| formula | system | theory | Al-O internuclear distance for the bond formed in going from reactants to products [angstrom] | Mayer bond order for the aluminum–oxygen bond established in the course of the reaction |
|---|---|---|---|---|
| the product complex of the gas-phase ligand exchange Cu(acac)2 + Al(CH3)3 → Cu(acac)(CH3) + Al(acac)(CH3)2 | doublet; acac: acetylacetonate | ωB97X-D3(BJ) | 1.90 | 1.04 |